Calculated properties

r2SCAN+rVV10 run on TlCaBiI6 (P312) finished: energy separation between the two highest valence bands = 0.33 eV
r²SCAN run on TaW2MoB4 (Pmm2) finished: mean atomic volume = 10.5 Å³ per atom
r²SCAN run on YZrGa4 (I-4m2) finished: Y 4d projected DOS at the Fermi level (states/eV per Y atom) = 0.44, Zr 4d projected DOS at the Fermi level (states/eV per Zr atom) = 0.58, Ga 4s projected DOS at the Fermi level (states/eV per Ga atom) = 0.004, Ga 4p projected DOS at the Fermi level (states/eV per Ga atom) = 0.095
r²SCAN run on ZnMnSnS4 (Imma), Sn-119 Moessbauer spectrometry finished: Sn Mössbauer shift δ (w.r.t. CaSnO3 or SnO2) = 1.19 mm/s, Sn Mössbauer ΔEQ = 0.56 mm/s, Sn-site Vzz = -6.70 ×10²¹ V/m², η of the EFG at Sn = 0.21
r²SCAN run on CaTaAsO6 (P-31c) finished: shortest As–O distance = 1.84 Å, shortest Ta–O distance = 1.99 Å, shortest Ca–O distance = 2.40 Å
r²SCAN run on AuGaAl (P4/nmm) finished: shortest Au–Al distance = 2.58 Å, shortest Au–Ga distance = 2.66 Å
r²SCAN run on Mn3RhSe6 (R3) (remark: metallic, and in good metals electrons carry most of the heat) finished: B/G ratio = 2.67, speed of longitudinal sound waves = 4.37 km s⁻¹, S-wave velocity VS = 2.18 km s⁻¹, Debye velocity = 2.45 km s⁻¹, Debye temperature (ΘD) = 266 K, amorphous limit of the lattice thermal conductivity = 0.65 W/(m K)
r²SCAN run on Co2RhIr (P4mm) finished: DOS at the Fermi level = 1.10 per eV per atom
r²SCAN run on Mn6Fe6GeSi3 (R-3m) finished: mean net atomic charge of Mn from Bader analysis = 0.39 e, mean net atomic charge of Fe from Bader analysis = -0.24 e, mean net atomic charge of Ge from Bader analysis = -0.33 e, mean net atomic charge of Si from Bader analysis = -0.18 e
r²SCAN run on La2Pt3AuSb4 (P-4m2) finished: free-carrier plasma energy without interband screening = 3.71 eV, smallest principal value of unscreened ħω_p = 2.72 eV, lowest plasmon energy = 14.11 eV, solar-weighted absorptance of an optically thick sample = 44 %, visible transmittance T_vis at a film thickness of 10 nm = 23 %, width of the hyperbolic region = 0.00 eV
r²SCAN run on Mg5Ag4Au (P4/mmm) finished: Ag 4d projected DOS at the Fermi level (states/eV per Ag atom) = 0.024, Au 5d projected DOS at the Fermi level (states/eV per Au atom) = 0.040
r²SCAN run on LaNi6Si4 (P-6m2) finished: ΔEf = -0.61 eV per atom